Calculated properties

We ran PET-MAD-S 1.6 (machine-learned potential) on the In$_\text{Cu}$ defect (site 3 of 3) in eta2-AlCu (1 in 15) and found that its energy of substitution is 1.96 eV.